formula & symmetry & functional & remark & result \\
\hline
triclinic ZrTiS4Br3Cl & P1 & LDA & - & directionally averaged hole effective mass (harmonic mean) 1.721 m0 \\
tetragonal CsKH2Cl4 & I422 & r2SCAN & doubtful & directionally averaged hole effective mass (harmonic mean) 1.461 m0 \\
monoclinic monocalcium gallate & P21 & PBEsol & - & directionally averaged hole effective mass (harmonic mean) 1.718 m0; Hill-averaged shear modulus G_H 36.03 GPa; isotropic Young's modulus in the Voigt–Reuss–Hill (VRH) scheme 87.16 GPa; Poisson's ratio (Voigt–Reuss–Hill average) 0.210; polycrystalline P-wave velocity 4.772 km/s \\
monoclinic BaPdO3 & C2/m & r2SCAN & doubtful & directionally averaged hole effective mass (harmonic mean) 2.414 m0 \\